Sr2AlNbO6 (Fm-3m), +2.4% uniaxial strain along [111] by r2SCAN -> volume 12 Å³ per atom
MnPd2Al4 (R-3m) by PET-OMat-S (machine-learned potential) -> bulk modulus 121 GPa